First-principles data

V3Cr6Mo3Ge4 (space group P1) was studied in r2SCAN, where its near-Fermi-level density of states (DOS, window half-width ≈ 0.4 eV) equals 0.600 states/eV per atom and its enthalpy of mixing ΔH_mix from the R32 end members Cr3Mo3Ge2 and V3Cr3Ge2 equals -3.208 meV atom⁻¹.
Within HSE06+D3, a two-dimensional (2D) nanosheet of monoclinic Hf2SnSSe5 (space group Cm) (2 ML) is found to have a ⟨dNN⟩ of 2.613 Å, a z_max − z_min of the atomic positions of 9.574 Å and a mean interlayer spacing ⟨d⟩ of 6.413 Å.
Within HSE03, ZrS (space group I41md) is found to have a calculated energy gap of 0.28 eV. In the lab, ZrS (NaCl type, Fm-3m) shows a band gap of 0 eV (a metal, no gap).
Au substituting for Co in MoRuCoAl9 (space group R3) (1 in 4) was studied in PBEsol+DMFT, where its largest screened d-shell local moment in the paramagnetic phase equals 0.807 μ_B and its maximum instantaneous local moment of a d shell equals 1.729 μ_B.